First-principles data

crystal; symmetry; system; lab value; theory; result
Yb(OH)2; P-3m1; -; -; r2SCAN+D4; atomic volume 11.1 Å³ per atom
Li2GeO3; C2/m; -; Li2GeO3 (phase not stated): optical gap = 6.0 eV (approximate value, photoluminescence); r2SCANh; theoretical E_gap 6.38 eV
double perovskite La2MgPtO6; -; -; -; r2SCAN+rVV10; "density 7.98 g/cc; formation energy ΔEcp relative to the most competing phases -78 meV per atom; E_coh 6.14 eV atom⁻¹"
GeSiS3; P-1; -; -; r2SCAN+rVV10; formation energy from the elements -0.54 eV atom⁻¹
ScMg4NbRh4; Cmmm; -; -; r²SCAN; net magnetic moment μ 0.00 μB per atom
Cu6WSiSe8; F-43m; -; -; r2SCAN+rVV10; "density 6.08 g/cc; formation energy ΔEcp relative to the most competing phases -6 meV per atom; E_coh 4.08 eV atom⁻¹"
Mg3W2O10; Pbcn; -; -; r2SCAN+U; atomic volume 11.2 Å³ per atom
La7Sc8ThO24; Pm; -; -; r²SCAN; formation energy from the elements -3.80 eV atom⁻¹
LiTaO2; P63/mmc; -; -; r²SCAN; incompressibility 169 GPa
La6Th2O8Te5; I4/mmm; face: (1 0 3); -; r²SCAN; "percentage area of the main crystallographic form in the equilibrium habit 85 %; ECS flatness 10.56; elongation of the equilibrium morphology 1; area fraction of {103} facets in the Wulff shape 0.0 %"
B3AsO6; Cc; -; -; r2SCAN+rVV10; incompressibility 30 GPa
Zr4PbO2; P63/mmc; (0001) surface; -; r²SCAN; E_vac − EF 4.64 eV